Calculated properties

compound; symmetry; functional; remark; calculated band gap [eV]; measured
triclinic C4H12F2Ga2N2O8P2; P-1; hybrid DFT (HSE06); -; 6.8; -
orthorhombic Np2ClF6; Immm; r2SCAN+U; -; 0.0; -
trigonal KDyMgCl6; P-31c; hybrid DFT (HSE06); 4f levels left out; 6.8; -
monoclinic LiAu2F8; C2/m; hybrid DFT (HSE06); -; 1.0; -
triclinic C15H17N3O4; P-1; hybrid DFT (HSE06); -; 3.5; -
monoclinic Sr2VCl6; P21/c; hybrid DFT (HSE06); -; 4.4; -
monoclinic Co3(P2O7)2; P21/c; hybrid DFT (HSE06); -; 0.3; -
monoclinic CaAg2MgF6; P21/c; hybrid DFT (HSE06); -; 4.3; -
orthorhombic Ag2AsSe2S; Cmc21; hybrid DFT (HSE06); -; 0.0; -
trigonal Tm2CBrCl; P3m1; hybrid DFT (HSE06); 4f levels left out; 1.6; -
CaGe2P2; R-3m; hybrid DFT (HSE06); -; 0.0; -
rhombohedral Y2Zn16Al; R3m; DFT (r2SCAN); -; 0.0; -
orthorhombic Sc4AsP3; Cmmm; hybrid DFT (HSE06); -; 0.0; -
hexagonal Sm3WO6(BO3); P63; hybrid DFT (HSE06); 4f levels left out; 4.9; -
rhombohedral cesium hexafluoroosmate(V) (CsOsF6); R-3; hybrid DFT (HSE06); -; 3.8; -
Mg2O(SO4); C2/m; DFT (r2SCAN); -; 5.3; -
rhombohedral Ta2V3Cr; R-3m; DFT (r2SCAN); -; 0.0; -
monoclinic Na2SrPuSe4; P2/m; r2SCAN+rVV10; -; 0.5; -
monoclinic Ba3F8; Cm; hybrid DFT (HSE06); -; 3.2; -
cubic Rb2Hg(CN)4; -; hybrid DFT (HSE06); -; 7.4; -
tetragonal Zr2Pt2InSb; I-42d; hybrid DFT (HSE06); -; 1.3; -
trigonal RbBi(SeO4)2; P-3; hybrid DFT (HSE06); -; 4.8; -
hexagonal Ti3Te4; P63/m; hybrid DFT (HSE06); -; 0.0; -
trigonal AgMgF6; P-31c; hybrid DFT (HSE06); -; 2.1; -
hexagonal LaZn2; P6/mmm; DFT (r2SCAN); -; 0.0; -
monoclinic magnesium aluminate (MgAl2O4); Cm; hybrid DFT (HSE06); -; 6.5; -
monoclinic SrHfSiO5; C2/c; hybrid DFT (HSE06); -; 6.5; -
rhombohedral RaMg2(AsO4)2; R-3; DFT (r2SCAN); -; 4.5; -
tetragonal Mg2GeSe4; I-42m; hybrid DFT (HSE06); -; 2.6; Mg2GeSe4 (orthorhombic, Pnma): band gap 2.02 eV (single crystal)
C13H14N4O3S; P-1; hybrid DFT (HSE06); -; 4.1; -
2H-chromium disulfide; -; r2SCAN+rVV10; -; 0.7; -
monoclinic Na2Ag2ThS4; C2/m; hybrid DFT (HSE06); -; 2.6; -